Computed values

| formula | space group | functional | result |
|---|---|---|---|
| PtSr2Zn6 | P-3m1 | r2SCAN | field gradient Vzz (Pt) -0.13 ×10²¹ V/m²; field gradient's asymmetry (Pt) 0.00 |
| Ir4La8Pd | C2/m | r2SCAN | field gradient Vzz (Pd) 2.84 ×10²¹ V/m²; field gradient's asymmetry (Pd) 0.51; quadrupole coupling size (Pd) 45.3 MHz; highest NQR line (Pd) 13.0 MHz |
| Sc8IrGa3 | P63mc | r2SCAN | field gradient Vzz (Ir) 11.5 ×10²¹ V/m²; field gradient's asymmetry (Ir) 0.00; quadrupole coupling size (Ir) 228 MHz; highest NQR line (Ir) 114 MHz |
| IrSr | P63/mmc | r2SCAN | field gradient Vzz (Ir) 21.6 ×10²¹ V/m²; field gradient's asymmetry (Ir) 0.00 |
| Na3OsN3 | Cmcm | r2SCAN | field gradient Vzz (Os) 64.2 ×10²¹ V/m²; field gradient's asymmetry (Os) 0.15; quadrupole coupling size (Os) 1335 MHz; highest NQR line (Os) 670 MHz |
| Au2CaIn4 | Cmmm | r2SCAN | field gradient Vzz (Au) -22.3 ×10²¹ V/m²; field gradient's asymmetry (Au) 0.25 |
| Al4BaGe2Pt | R-3m | r2SCAN | field gradient Vzz (Pt) -12.8 ×10²¹ V/m²; field gradient's asymmetry (Pt) 0.00 |
| Ta5Nb4Au | P4/mmm | r2SCAN | field gradient Vzz (Au) -19.3 ×10²¹ V/m²; field gradient's asymmetry (Au) 0.00; quadrupole coupling size (Au) 256 MHz; highest NQR line (Au) 128 MHz |